ClIn (Cmcm, #63) by PBE0 -> computed largest spacing between adjacent energy levels near the Fermi level 1.770 eV, computed HOMO-LUMO gap 1.770 eV
ordered In₀.₅Ga₀.₅Se, 2D slab by LDA -> computed largest spacing between adjacent energy levels near the Fermi level 1.482 eV, computed HOMO-LUMO gap 1.482 eV
Sr2H2ClBr (P4mm) by PBE0@PBE -> computed largest spacing between adjacent energy levels near the Fermi level 5.787 eV, computed HOMO-LUMO gap 5.787 eV
Al2SeS, Sb substituting for Se in a sheet, 1 in 9 by r²SCAN -> computed largest spacing between adjacent energy levels near the Fermi level 1.429 eV, computed HOMO-LUMO gap 0.000 eV
ordered CdS₀.₅Se₀.₅ (P3m1, #156), Te at the Se position (site 1 of 3), 1 in every 9 substituted by HSE06@PBE -> computed largest spacing between adjacent energy levels near the Fermi level 1.192 eV, computed HOMO-LUMO gap 1.192 eV
ordered Mg₀.₄Cd₀.₂Zn₀.₄O (Cm, #8), neutral Cd-on-Zn antisite (site 2 of 2), 30 atoms/cell by PBE -> computed largest spacing between adjacent energy levels near the Fermi level 0.437 eV, computed HOMO-LUMO gap 0.437 eV
ordered Hf₀.₅Zr₀.₅SnS₂Se₂ (P3m1, #156), neutral O interstitial, 36 atoms/cell by rev-vdW-DF2 -> computed largest spacing between adjacent energy levels near the Fermi level 0.462 eV, computed HOMO-LUMO gap 0.462 eV
Be₂Se₂Te₃Zn₃ (Cm, #8), P at the Te position (site 2 of 3), 1 in every 9 substituted by r²SCAN -> computed largest spacing between adjacent energy levels near the Fermi level 1.353 eV, computed HOMO-LUMO gap 0.000 eV